At the r2SCAN+rVV10 level, CF on fluorinated monoclinic HfO2(-111) with 18.3 F/nm² (coverage 0.76 per nm², intact) (remark: the surface is metastable, as it has a lower form; at best metastable, as a reacted form is lower in r2SCAN+rVV10; a bond of the surface opens) shows a d_min(C_ads-Hf_surf) of 2.19 Å, a d_min(C_ads-F_surf) of 1.40 Å and a largest C-F bond length change upon adsorption of 0.019 Å.